Formula; Symmetry; System; Functional; Result
TiWNi2Si2(010); P21/m; 7.2 Å thick film; HISS; electronic DOS in a window of about ±0.2 eV centered on the Fermi energy 0.450 states/eV per atom
CaZnAsCl; R-3m; -; DFT (LDA); heat of formation -1.43 eV atom⁻¹
Cu5In(10-10); P-62m; 11.9 Å thick film; DFT-HSE06; computed Eg 0.00 eV
Fr2HCl; R-3m; neutral Fr monovacancy (V_Fr), relative to the pure elements, supercell of 28 atoms; DFT-PBEsol; E_form 2.85 eV